DFT results

crystal, method, result
C-doped Cu Σ13(510) GB (C_i at site 2 + C_Cu at the open site), PET-MAD (a learned potential), ΔE_seg per defect -1.04 eV; γ_GB -0.0954 J/m^2; excess volume 0.851 Å
(20-21) grain boundary in ruthenium with carbon occupying interstitial position 1, PET-MAD (a learned potential), ΔE_seg per defect -0.851 eV; γ_GB 0.255 J/m^2; excess volume 0.293 Å
(10-11) grain boundary in Ru with S substituted at both the large- and small-volume sites (2× supercell), PET-MAD (a learned potential), ΔE_seg per defect -0.314 eV; γ_GB 0.0171 J/m^2; excess volume 1.13 Å
Σ11(113) grain boundary in Mo with S for its roomy atom and its tight atom taken out, PET-MAD (a learned potential), ΔE_seg per defect -1.88 eV; excess volume 0.528 Å
"a (10-15) grain boundary in Ru, second form, with O in hole 2 and O for its roomy atom and O for its tight atom", PET-MAD (a learned potential), ΔE_seg per defect -1.52 eV; γ_GB -0.478 J/m^2; excess volume 1.24 Å